Simulation summary

| Compound | Symmetry | System | Functional | Work function [eV] |
|---|---|---|---|---|
| (01-12) LaNi3Al9 surface | R32, rhombohedral | top layer half a plane of LaAl, then Al, Al and Ni2Al | r2SCAN | 3.82 |
| Y2Rh3Pt | R-3m | (10-11) surface, ending in Y over Rh2Pt | r2SCAN | 2.31 |
| (0001) 1T-palladium ditelluride surface | - | top layer Te, then Pd | r²SCAN+rVV10 | 4.88 |
| Ir6Sn5B2 | P-62m | (10-11) surface, ending in Ir2SnB over Sn | r2SCAN | 4.63 |